Calculated properties

W3S5Se (Cm) by r²SCAN+D3(BJ)-ATM (remark: without LO-TO splitting) -> ω_max(Γ) 430 1/cm
omega-Nb (P6/mmm) by DFT-PBE (remark: without LO-TO splitting) -> ω_max(Γ) 192 1/cm
tetragonal potassium magnesium chromium fluoride K2MgCrF6 (I4/mmm, no. 139), at 5 GPa by DFT-PBE -> relative volume change -7.436 %
hexagonal lithium phosphide by DFT-PBEsol -> lowest zone-center optical phonon frequency (negative if imaginary) 132.4 1/cm